Computed values

two H sitting in one O vacancy of amorphous In-Ga-Zn oxide having In:Ga:Zn = 1:3:6, mean over sites; HISS (remark: a learned potential made the glass; not checked against measurements; a larger cell would probably lower r2SCAN's barrier at some sites); lowest single-hop barrier (charge 0, from two H on metals to H2): 1.58 eV
the gas-phase dissociative ionization e⁻ + pyrrolidine → NC4H8⁺ (rearranged) + H + 2 e⁻; ωB97M-V//ωB97X-D3(BJ); thermochemical threshold energy at 0 K: 9.02 eV
gaseous SiClI3, name: chlorotriiodosilane; binary-encounter-Bethe (BEB) theory on Hartree-Fock orbitals with an ωB97M-V threshold (remark: not checked against measurements); peak total electron-impact ionization cross section: 20.5 Å²; electron energy at the peak of the ionization cross section: 58 eV
monoclinic hafnium(IV) oxide (P2₁/c), complex formed by a vacant oxygen site and nitrogen on the oxygen site, charge 0, spin 1/2, on the O site with 4 Hf at a mean 2.20 Å and the O site with 3 Hf at a mean 2.08 Å, about C1 symmetry, nucleus: Hf with 5 O at 2.07 to 2.17 Å and 1 N at 2.12 Å, 4.1 Å from the atom with the most spin; PBEsol on HSE06 geometries; net spin on the atom (in its Voronoi cell): 0.170 electrons
isolated B⁰–Cr⁰ atom pair, lowest electronic state found, relative to the separate atoms; scalar-relativistic ωB97M-V (remark: not checked against measurements); interaction energy (0.35 Å apart): 743.2 eV; interaction energy (0.4 Å apart): 532.3 eV; interaction energy (0.45 Å apart): 393.6 eV; interaction energy (0.5 Å apart): 296.1 eV; interaction energy (0.6 Å apart): 167.7 eV; interaction energy (0.7 Å apart): 93.44 eV
the reaction CH3CH* → CH3C* + H* on Ni/Si-terminated NiSi(111); r2SCAN+rVV10//rev-vdW-DF2 (remark: the same calculation in rev-vdW-DF2 missed its lab check); activation barrier from the adsorbed reactant: 1.22 eV
amorphous InGaZnO_x (In/Ga/Zn molar ratio 5/1/6), O atom (bonded to 2 In and 1 Zn at 1.91 to 2.12 Å), defect-free, quenched sample 1; r²SCAN (remark: such values missed their lab check; a learned potential made the glass); quadrupole coupling C_Q of ¹⁷O: 2.14 MHz; field-gradient asymmetry η: 0.25
polar o-Hf₀.₅Zr₀.₅O₂ with 3.12% of the cations replaced by Ca and 1.56% of the O sites left vacant as compensation, (111) film at +1% biaxial strain, one quasi-random Zr16Hf15CaO63 cell; r2SCAN+rVV10; mean Bader charge of Ca: 1.58 e; mean Bader charge of Hf: 2.73 e; mean Bader charge of Zr: 2.69 e; mean Bader charge of O: -1.36 e
adsorbed SOCl₂ on bare Ru(0001), coverage 0.99 per nm², reacted: split into SO (on Ru) and 2 × Cl (on Ru), 2 S-Cl bonds opened; vdW-DF2 (remark: the same calculation in r2SCAN+rVV10 missed its lab check); reactive adsorption energy from the gas (negative if exothermic): -5.44 eV
the gas-phase dissociative electron attachment e⁻ + HCNH → HNC + H⁻, parent molecule: iminomethyl radical; CCSD(T)//ωB97X-D3(BJ) (remark: not checked against measurements); thermochemical threshold energy at 0 K: 0.62 eV
the aqueous equilibrium [WOF3(H2O)2] + HF ⇌ [WF4(OH)(H2O)] + H2O; ωB97M-V/SMD//B3LYP-D4 with no outer waters (remark: not checked against measurements, and ωB97M-V/SMD's mean absolute error on binding constants is 8.1 log units); log10 of the equilibrium constant at 25 °C: -2.3; standard Gibbs energy of reaction at 25 °C: 12.9 kJ/mol
α-cristobalite SiO2(101) with 4.9 single silanols per nm², Mo atom (in C4H13MoN2; bonded to H and 2 N, and to O of the surface) of the adsorbed product of the step O-Mo(NMe2)3* → O-MoH(NMe2)2* + MeN=CH2 (earlier: Mo(NMe2)4 binds at O-H and loses NMe2 as HNMe2), coverage 0.61 per nm²; r2SCAN on r2SCAN+rVV10 geometries (remark: not fully relaxed in its magnetic state; the product may have lower forms); Bader charge of Mo (ground state): 1.73 e; Bader charge of Mo (with the core hole, counting its charge): 1.54 e; adsorbate's gain of Bader electrons with the core hole (which overstates the charge transfer): 0.27